Simulation summary

When Al2MoPt [P4/mmm] (biaxially strained by -2% in the (001) plane) is calculated with rev-vdW-DF2, the volume is 14.6 Å³ per atom.
When Pb4SSeTe2 [Pm] is calculated with DD-RSH-CAM, the calculated band gap is 0.54 eV.